Relaxed structures from a DFT study of Ge on B's site at the As core of the 90° Shockley partial in BAs (F-43m)

They can include metastable forms and reference structures, such as a clean host or a free molecule. Learned potentials proposed many of the starting structures, and made any amorphous part.

The defect in the dipole's cell (As288B287Ge, charge +1), relaxed in r2SCAN:
576
Lattice="16.5858 -16.6472 0.0114 18.557 16.6472 -0.0169 0 0 13.5337" pbc="T T T"
As 17.337 -14.204 0.023
B 19.247 -13.494 0.022
As 13.299 -11.437 0.019
As 19.158 -11.424 0.016
B 15.249 -10.734 0.018
B 21.074 -10.704 0.01
As 9.286 -8.668 0.018
As 15.21 -8.653 0.014
As 21.043 -8.652 0.008
B 17.167 -7.965 0.013
As 17.181 -5.89 0.012
As 22.987 -5.921 0.004
B 24.933 -5.267 0.02
B 7.256 -5.162 0.012
B 13.267 -5.173 0.008
B 19.145 -5.205 0.009
As 24.964 -3.218 0.032
As 30.649 -3.234 0
As 7.19 -3.072 0.003
As 13.341 -3.087 0.009
As 19.221 -3.132 0.009
B 21.193 -2.454 0.001
B 3.215 -2.425 0.024
B 15.354 -2.416 0.01
As 15.567 -0.342 0.024
B 17.55 0.35 0.007
B 0.99 0.356 0.033
As 17.773 2.422 0.014
As 30.045 2.376 0.036
As 6.493 2.488 0.005
As 12.059 2.553 0.023
B 19.754 3.12 0.019
B 31.971 3.133 0.019
B 13.995 3.176 0.009
As 25.855 5.144 0.018
As 14.073 5.225 0.009
As 19.879 5.196 0.008
B 16.016 5.902 0.006
B 21.864 5.88 0.011
B 27.847 5.855 0.008
As 10.252 7.974 -0.007
As 16.051 7.962 0.006
As 21.9 7.969 0.008
B 12.191 8.633 0.014
B 17.991 8.66 0.003
B 23.864 8.678 0.022
As 12.184 10.671 0.032
As 17.976 10.731 0.002
As 23.854 10.768 0.008
B 14.107 11.367 -0.002
B 19.912 11.434 0.002
As 19.839 13.51 0.001
B 15.947 14.175 -0.005
B 26.908 -2.604 0.117
As 2.991 -0.336 0.065
B 6.743 0.395 0.077
B 25.827 3.016 0.079
B 11.602 0.57 0.296
As 27.222 -0.622 0.437
B 9.949 0.565 0.992
As 9.325 2.54 1.525
B 10.282 -5.12 1.649
As 10.304 -3.003 1.589
As 29.502 -0.566 1.554
B 7.365 5.965 1.642
As 14.429 -14.213 1.717
B 16.35 -13.498 1.716
As 16.246 -11.426 1.709
As 22.043 -11.398 1.692
B 12.265 -10.778 1.707
B 18.18 -10.729 1.706
As 12.242 -8.667 1.699
As 18.142 -8.659 1.703
As 23.933 -8.653 1.678
B 8.291 -7.957 1.709
B 14.217 -7.966 1.706
B 20.083 -7.964 1.7
B 25.876 -8.008 1.695
As 25.874 -5.981 1.706
As 14.232 -5.873 1.706
As 20.097 -5.901 1.7
As 8.291 -5.831 1.697
B 16.215 -5.194 1.705
B 22.046 -5.223 1.696
As 22.11 -3.156 1.698
As 4.242 -3.096 1.719
As 16.293 -3.115 1.708
B 29.707 -2.592 1.701
B 24.062 -2.497 1.714
B 6.199 -2.361 1.73
B 12.386 -2.353 1.682
B 18.283 -2.429 1.7
As 18.474 -0.356 1.692
As 24.233 -0.414 1.681
B 20.476 0.34 1.668
B 33.24 0.347 1.688
B 14.69 0.365 1.726
As 14.89 2.44 1.704
As 20.733 2.409 1.69
As 3.645 2.456 1.707
B 28.886 2.988 1.708
B 16.85 3.126 1.705
B 22.772 3.078 1.692
B 5.521 3.195 1.687
B 11.175 3.305 1.684
As 28.836 5.125 1.697
As 16.958 5.197 1.699
As 22.854 5.17 1.695
As 11.202 5.307 1.692
B 24.856 5.84 1.716
B 13.14 5.933 1.698
B 18.92 5.894 1.698
As 13.159 7.967 1.705
As 18.961 7.969 1.697
As 24.876 7.964 1.703
B 15.088 8.653 1.698
B 20.918 8.666 1.697
As 15.074 10.707 1.699
As 20.908 10.75 1.695
B 16.994 11.417 1.694
B 22.86 11.466 1.699
As 16.923 13.484 1.689
B 18.832 14.2 1.692
As 18.623 16.291 1.699
B 27.807 -5.333 1.757
As 27.806 -3.309 1.804
As 12.725 -0.283 1.768
B 3.966 0.378 1.768
As 26.738 2.309 1.803
As 6.034 -0.264 1.868
B 26.19 0.276 1.941
As 9.844 -0.236 3.027
B 8.35 3.276 3.247
B 9.405 -2.296 3.289
As 32.286 -0.386 3.346
B 23.299 0.302 3.343
B 30.243 0.308 3.32
As 8.331 5.297 3.312
As 17.345 -14.202 3.405
B 19.251 -13.489 3.407
As 13.29 -11.446 3.396
As 19.158 -11.425 3.398
B 15.244 -10.741 3.397
B 21.076 -10.721 3.391
As 9.282 -8.676 3.397
As 15.208 -8.659 3.395
As 21.041 -8.666 3.389
B 17.166 -7.969 3.394
B 22.972 -7.985 3.376
B 11.253 -7.949 3.385
As 17.182 -5.894 3.393
As 22.973 -5.946 3.386
As 11.259 -5.83 3.368
B 24.915 -5.323 3.391
B 13.255 -5.158 3.398
B 19.144 -5.205 3.391
B 7.308 -5.104 3.397
As 24.928 -3.305 3.397
As 30.646 -3.215 3.411
As 13.309 -3.063 3.406
As 19.221 -3.134 3.389
As 7.297 -2.968 3.392
B 3.197 -2.428 3.401
B 15.339 -2.408 3.404
B 21.185 -2.449 3.385
As 21.345 -0.374 3.37
As 2.974 -0.338 3.416
As 15.549 -0.335 3.439
B 0.999 0.358 3.392
B 11.786 0.396 3.442
B 17.559 0.351 3.408
As 17.789 2.423 3.392
As 23.708 2.361 3.412
As 29.979 2.384 3.377
As 12.02 2.481 3.371
As 6.47 2.557 3.393
B 13.967 3.142 3.391
B 19.782 3.117 3.384
B 31.939 3.12 3.378
As 25.843 5.133 3.432
As 14.059 5.206 3.389
As 19.889 5.196 3.385
B 27.841 5.843 3.394
B 16.007 5.89 3.389
B 21.874 5.881 3.385
B 10.25 5.966 3.376
As 10.252 7.989 3.388
As 16.045 7.953 3.388
As 21.911 7.975 3.384
B 12.196 8.63 3.401
B 17.985 8.656 3.387
B 23.886 8.679 3.389
As 12.192 10.659 3.422
As 17.971 10.726 3.385
As 23.885 10.792 3.383
B 14.104 11.377 3.398
B 19.906 11.429 3.384
As 19.83 13.504 3.381
B 15.942 14.178 3.378
B 26.827 -2.604 3.506
B 25.807 3.012 3.478
B 6.924 0.563 3.693
As 26.513 -0.602 3.808
B 8.568 0.557 4.401
As 24.221 -0.572 4.926
As 9.187 2.521 4.926
As 10.291 -3.003 5.039
B 33.227 0.346 5.049
B 7.373 5.952 5.03
As 14.41 -14.216 5.086
B 16.339 -13.505 5.092
As 16.24 -11.431 5.091
As 22.04 -11.39 5.091
B 12.288 -10.745 5.087
B 18.176 -10.735 5.09
As 12.257 -8.65 5.077
As 18.137 -8.665 5.087
As 23.937 -8.656 5.065
B 8.289 -7.961 5.088
B 14.226 -7.958 5.084
B 20.077 -7.974 5.082
B 25.874 -7.991 5.087
As 25.874 -5.963 5.096
As 14.24 -5.871 5.082
As 20.087 -5.914 5.082
As 8.29 -5.838 5.084
B 27.811 -5.317 5.121
B 16.221 -5.194 5.084
B 22.031 -5.246 5.076
B 10.276 -5.122 5.065
As 22.079 -3.197 5.077
As 4.223 -3.115 5.083
As 16.303 -3.118 5.085
B 24.02 -2.584 5.073
B 29.663 -2.512 5.088
B 6.158 -2.365 5.081
B 18.291 -2.428 5.082
B 12.337 -2.347 5.119
As 18.487 -0.354 5.09
As 29.483 -0.416 5.056
B 20.467 0.345 5.069
B 3.846 0.374 5.12
B 14.573 0.371 5.143
As 26.99 2.348 5.133
As 14.875 2.439 5.089
As 20.72 2.416 5.08
As 3.642 2.462 5.089
B 16.846 3.121 5.078
B 22.74 3.1 5.079
B 28.963 3.091 5.09
B 5.525 3.214 5.091
B 11.125 3.176 5.059
As 11.174 5.234 5.063
As 16.957 5.195 5.079
As 22.844 5.184 5.082
As 28.885 5.179 5.079
B 13.118 5.898 5.082
B 18.92 5.889 5.076
B 24.841 5.865 5.095
As 13.146 7.946 5.089
As 18.96 7.965 5.076
As 24.87 7.974 5.083
B 15.083 8.635 5.08
B 20.918 8.659 5.076
As 15.075 10.689 5.079
As 20.904 10.742 5.074
B 16.992 11.415 5.076
B 22.853 11.452 5.071
As 16.926 13.488 5.072
B 18.838 14.201 5.073
As 18.635 16.292 5.061
As 27.802 -3.289 5.155
As 5.799 -0.284 5.173
As 12.494 -0.259 5.24
B 27.529 0.3 5.318
As 8.675 -0.265 6.404
As 11.273 -5.85 6.749
B 9.136 -2.325 6.663
As 21.419 -0.384 6.726
As 32.361 -0.379 6.75
B 23.474 0.298 6.695
B 30.418 0.303 6.717
As 23.743 2.365 6.736
B 25.822 3.02 6.749
B 8.347 3.256 6.66
As 8.323 5.282 6.716
As 17.336 -14.204 6.789
B 19.246 -13.494 6.79
As 13.298 -11.436 6.78
As 19.158 -11.424 6.782
B 15.248 -10.734 6.784
B 21.074 -10.705 6.777
As 9.285 -8.669 6.78
As 15.209 -8.653 6.779
As 21.043 -8.652 6.775
B 11.261 -7.958 6.766
B 17.167 -7.965 6.779
B 22.979 -7.968 6.759
As 17.181 -5.89 6.778
As 22.987 -5.922 6.769
B 24.932 -5.268 6.786
B 7.256 -5.162 6.774
B 13.266 -5.173 6.774
B 19.145 -5.205 6.775
As 24.963 -3.22 6.794
As 30.645 -3.229 6.763
As 7.19 -3.072 6.768
As 13.341 -3.087 6.775
As 19.221 -3.132 6.775
B 21.194 -2.454 6.766
B 3.215 -2.425 6.79
B 15.354 -2.416 6.775
As 2.991 -0.336 6.832
As 15.566 -0.342 6.788
B 17.549 0.349 6.767
B 0.989 0.356 6.799
B 6.743 0.395 6.844
As 17.773 2.422 6.769
As 30.034 2.379 6.764
As 6.493 2.488 6.772
As 12.059 2.553 6.79
B 19.755 3.12 6.758
B 31.963 3.134 6.769
B 13.995 3.176 6.775
As 25.853 5.144 6.773
As 14.073 5.225 6.775
As 19.879 5.196 6.77
B 10.249 5.944 6.752
B 16.016 5.902 6.772
B 21.863 5.881 6.769
B 27.845 5.855 6.765
As 10.251 7.974 6.76
As 16.051 7.962 6.773
As 21.9 7.969 6.77
B 12.19 8.633 6.782
B 17.99 8.66 6.769
B 23.865 8.676 6.764
As 12.184 10.671 6.799
As 17.976 10.731 6.768
As 23.855 10.767 6.764
B 14.105 11.37 6.764
B 19.912 11.434 6.767
As 19.839 13.511 6.768
B 15.944 14.177 6.76
B 26.909 -2.61 6.867
B 11.602 0.57 7.063
As 27.215 -0.627 7.155
B 9.95 0.565 7.758
As 29.494 -0.56 8.312
As 9.326 2.54 8.292
As 23.933 -8.652 8.445
B 10.285 -5.117 8.414
As 10.305 -3.001 8.355
B 12.387 -2.351 8.448
As 24.231 -0.417 8.442
B 20.466 0.333 8.428
As 26.86 2.24 8.363
As 20.696 2.407 8.439
B 28.939 2.995 8.446
B 22.72 3.081 8.42
B 24.84 5.883 8.449
B 7.365 5.965 8.409
As 14.42 -14.214 8.475
B 16.344 -13.499 8.48
As 16.244 -11.427 8.474
As 22.043 -11.398 8.459
B 12.27 -10.774 8.472
B 18.179 -10.73 8.473
As 12.244 -8.662 8.464
As 18.141 -8.66 8.469
B 14.219 -7.965 8.472
B 20.082 -7.965 8.467
B 25.876 -8.007 8.463
B 8.294 -7.948 8.47
As 25.874 -5.98 8.473
As 14.232 -5.871 8.472
As 20.096 -5.902 8.466
As 8.292 -5.825 8.461
B 27.805 -5.327 8.524
B 16.215 -5.195 8.471
B 22.046 -5.224 8.463
As 22.108 -3.159 8.463
As 4.243 -3.097 8.484
As 16.291 -3.115 8.473
B 29.705 -2.586 8.465
B 24.065 -2.501 8.48
B 6.199 -2.361 8.495
B 18.28 -2.432 8.465
As 18.466 -0.358 8.455
As 12.726 -0.282 8.534
B 33.235 0.347 8.451
B 3.966 0.377 8.535
B 14.691 0.365 8.491
As 14.892 2.44 8.469
As 3.644 2.455 8.474
B 16.852 3.126 8.466
B 5.521 3.195 8.454
B 11.176 3.305 8.451
As 28.84 5.134 8.453
As 16.958 5.197 8.464
As 22.844 5.177 8.461
As 11.203 5.307 8.459
B 13.14 5.933 8.465
B 18.919 5.893 8.462
As 13.158 7.968 8.472
As 18.961 7.969 8.462
As 24.868 7.995 8.452
B 15.088 8.654 8.464
B 20.919 8.667 8.461
As 15.074 10.708 8.464
As 20.908 10.75 8.461
B 16.993 11.417 8.46
B 22.86 11.464 8.461
As 16.922 13.484 8.454
B 18.831 14.2 8.457
As 18.621 16.291 8.465
As 27.803 -3.3 8.567
As 6.034 -0.264 8.634
B 26.204 0.248 8.68
As 9.845 -0.236 9.794
B 8.35 3.276 10.014
B 22.972 -7.984 10.143
As 11.265 -5.819 10.135
B 9.406 -2.295 10.056
As 21.309 -0.403 10.135
As 32.286 -0.387 10.111
B 23.252 0.242 10.106
B 30.241 0.301 10.087
As 29.987 2.376 10.144
As 12.022 2.481 10.138
B 31.942 3.119 10.145
As 8.331 5.297 10.079
B 10.25 5.967 10.143
As 19.83 13.504 10.147
B 15.942 14.177 10.144
As 17.34 -14.203 10.171
B 19.248 -13.49 10.173
As 13.29 -11.446 10.163
As 19.157 -11.425 10.164
B 15.244 -10.742 10.164
B 21.076 -10.721 10.158
As 15.208 -8.66 10.162
As 21.041 -8.666 10.156
As 9.3 -8.641 10.164
B 17.165 -7.971 10.161
B 11.268 -7.932 10.153
As 17.18 -5.897 10.16
As 22.974 -5.945 10.153
B 24.916 -5.32 10.158
B 13.259 -5.153 10.165
B 19.14 -5.211 10.158
B 7.309 -5.102 10.164
As 24.93 -3.301 10.165
As 30.646 -3.216 10.175
As 13.311 -3.059 10.173
As 19.211 -3.143 10.156
As 7.298 -2.967 10.159
B 21.171 -2.467 10.152
B 3.197 -2.43 10.167
B 15.34 -2.407 10.17
As 2.973 -0.339 10.182
As 15.548 -0.335 10.206
B 0.997 0.358 10.158
B 11.788 0.396 10.209
B 17.557 0.351 10.175
As 23.464 2.288 10.169
As 17.782 2.423 10.158
As 6.47 2.557 10.16
B 13.971 3.141 10.158
B 19.771 3.118 10.151
As 14.06 5.206 10.156
As 19.883 5.197 10.152
As 25.848 5.359 10.194
B 16.008 5.89 10.155
B 21.867 5.886 10.152
B 27.88 5.889 10.16
As 10.252 7.99 10.155
As 16.045 7.953 10.154
As 21.908 7.98 10.151
B 12.195 8.633 10.168
B 17.986 8.655 10.154
B 23.883 8.688 10.156
As 12.191 10.664 10.189
As 17.972 10.726 10.151
As 23.883 10.798 10.15
B 14.103 11.378 10.163
B 19.907 11.429 10.151
B 26.828 -2.594 10.276
Ge 25.781 2.986 10.282
B 6.924 0.563 10.46
As 26.519 -0.587 10.585
B 8.568 0.557 11.168
As 24.214 -0.569 11.7
As 9.188 2.521 11.693
As 23.937 -8.655 11.832
As 12.26 -8.646 11.846
B 20.077 -7.974 11.849
As 20.086 -5.915 11.85
B 22.032 -5.246 11.844
B 10.278 -5.118 11.833
As 22.077 -3.198 11.845
As 10.292 -3 11.807
B 24.021 -2.583 11.842
B 6.158 -2.365 11.849
B 18.288 -2.431 11.85
As 29.504 -0.433 11.832
B 20.457 0.339 11.841
B 33.226 0.345 11.816
B 11.126 3.175 11.825
As 11.174 5.233 11.83
As 16.956 5.195 11.848
As 22.835 5.19 11.848
B 13.119 5.898 11.848
B 18.92 5.889 11.846
B 7.373 5.953 11.796
As 18.96 7.965 11.845
B 15.084 8.635 11.846
B 20.918 8.66 11.845
As 15.075 10.689 11.845
As 20.903 10.743 11.842
B 16.993 11.415 11.843
B 22.853 11.451 11.843
As 16.927 13.487 11.838
B 18.839 14.2 11.839
As 18.636 16.292 11.828
As 14.408 -14.218 11.858
B 16.337 -13.505 11.861
As 16.239 -11.432 11.858
As 22.04 -11.39 11.857
B 12.294 -10.742 11.855
B 18.175 -10.735 11.857
As 18.136 -8.665 11.854
B 8.292 -7.951 11.862
B 14.228 -7.957 11.852
B 25.874 -7.99 11.854
As 25.874 -5.961 11.864
As 14.24 -5.87 11.85
As 8.292 -5.831 11.854
B 27.81 -5.311 11.89
B 16.221 -5.194 11.852
As 27.802 -3.28 11.929
As 4.223 -3.116 11.852
As 16.301 -3.119 11.853
B 29.67 -2.52 11.859
B 12.339 -2.345 11.887
As 18.479 -0.357 11.86
As 5.798 -0.284 11.939
B 3.846 0.373 11.887
B 14.574 0.371 11.912
As 14.877 2.439 11.858
As 20.682 2.415 11.866
As 3.641 2.462 11.855
B 16.849 3.121 11.85
B 22.687 3.101 11.88
B 29.024 3.096 11.885
B 5.524 3.214 11.857
As 28.891 5.186 11.856
B 24.827 5.911 11.896
As 13.147 7.946 11.855
As 24.861 8.008 11.87
As 12.495 -0.258 12.008
B 27.564 0.246 12.133
As 27.132 2.273 12.121
As 8.675 -0.265 13.172
B 9.136 -2.325 13.431
B 8.347 3.256 13.426
B 11.261 -7.958 13.535
B 22.979 -7.968 13.527
As 11.274 -5.85 13.518
As 21.418 -0.384 13.497
As 32.368 -0.381 13.521
B 23.47 0.299 13.469
B 30.427 0.298 13.493
As 23.743 2.365 13.513
As 8.323 5.282 13.483
B 10.249 5.944 13.518
